Computed values

Compound; Space group; Functional; Energy of formation [eV per atom]
AlHfBi; P4/nmm; vdW-DF2; -0.07